Computed values

When bcc vanadium (uniaxial strain ε = -0.75% along [111]) is calculated with TASK, the ρ0 × λ (∥ c) is 3.561 10⁻¹⁶ Ω m². We ran DFT-r2SCAN on hcp cadmium (P6_3/mmc) and found that its ρ0 × λ (∥ c) is 12.30 10⁻¹⁶ Ω m². When CaZn2GaAl (I-4m2) is calculated with DFT-r2SCAN, the ρ0 × λ (∥ c) is 12.96 10⁻¹⁶ Ω m². We ran DFT-r2SCAN on WVC (P-3m1) and found that its ρ0 × λ (∥ c) is 8.918 10⁻¹⁶ Ω m². We ran DFT-PBEsol on CaAuZn3 (I4mm) and found that its ρ0 × λ (∥ c) is 12.50 10⁻¹⁶ Ω m². We ran DFT-r2SCAN on AgPt (P4/mmm) (superlattice, 1/1 stacking) and found that its ρ0 × λ (∥ c) is 17.97 10⁻¹⁶ Ω m².